First-principles data

GGA-PBE predicts that Hf$_{3}$ZrO$_{8}$ [Pmm2] has an energy relative to the I-42m order of -0.100 meV/atom.
r²SCAN gives Tl2InSbS4 [P-42m] (remark: doubtful: it includes the strain energy of another functional's geometry) an energy relative to the I-42m order of 0.537 meV/atom.
SevenNet-0 (machine-learned potential) gives Zn4Se2TeS [Pmm2] an energy relative to the I-42m order of 0.641 meV/atom.
LDA predicts that NaAg2PS4 [I-4] has an energy relative to the I-42m order of 49.23 meV/atom.
GGA-PBE predicts that CdIn2Se4 [C2] has an energy relative to the I-42m order of -2.860 meV/atom.
LDA gives Al4PAs3 [Pmm2] (remark: doubtful: it includes the strain energy of another functional's geometry) an energy relative to the I-42m order of 0.702 meV/atom.
LDA predicts that LaBiAl$_{2}$O$_{6}$ [P4/nbm] (remark: doubtful: it includes the strain energy of another functional's geometry) has an energy relative to the I-42m order of 3.813 meV/atom.
r²SCAN gives CaZn$_{3}$O$_{4}$ [Fmm2] (I$\bar{4}$ ordered phase) an energy relative to the I-42m order of 0.000 meV/atom.
PET-OMat-S (machine-learned potential) predicts that Li$_{3}$SbTe$_{4}$ [Pmm2] has an energy relative to the I-42m order of 90.76 meV/atom.
GFN1-xTB (tight binding) gives In$_{4}$As$_{3}$Sb [Pmm2] an energy relative to the I-42m order of 2.473 meV/atom.